Calculations on monoclinic In2S3 (space group C2/m, monoclinic) (+2% equibiaxial strain in (001)) with CAM-B3LYP+SOC yield a calculated smallest valence-to-conduction band gap at the same k-point of 4.388 eV. As measured, unstrained In2S3 (β, I41/amd) has a smallest direct gap of 2.03 eV (300 K, optical). With r2SCANh, we obtain for Na2YAgI5Br (space group P1) (remark: doubtful: it includes the strain energy of another functional's geometry) an energy of mixing ΔE_mix (reference states: Na2YAgI6 and Na2YAgBr6, both in space group R3) of -4.733 meV/atom. Calculations on cubic Fr2KYI6 (space group Fm-3m, cubic) with hybrid DFT (HSE06) (remark: doubtful) yield a CBM effective mass of 1.06 m0. Calculations on cubic Sn6SiO8 (space group F-43m, cubic) with HISS (remark: without LO-TO splitting) yield a maximum zone-center phonon frequency (no LO-TO splitting) of 856 1/cm. Calculations on tetragonal Cs2K2OCl2 (space group I4/mmm, tetragonal) with DFT (PBEsol) yield a calculated energy band gap of 1.44 eV. Calculations on cubic W3Cr (space group Pm-3n, cubic) with DFT (r2SCAN) yield a theoretical density of 16.68 g/cc, a nearest-neighbor distance averaged over all atoms of 2.540 Å, a unit-cell edge length a of 4.935 Å and an average W-site bond length (14 nearest neighbors) of 2.868 Å. With vdW-DF-cx, we obtain for monoclinic Sc2TaNbO8 (space group C2, monoclinic) (remark: doubtful: it includes the strain energy of another functional's geometry) an energy of mixing ΔE_mix (reference states: ScTaO4 and ScNbO4, both in space group C2/c) of 0.080 meV/atom. Calculations on tetragonal ZrZnAl2 (space group P4/mmm, tetragonal) with DFT (PBEsol) yield a formation enthalpy of -0.50 eV per atom.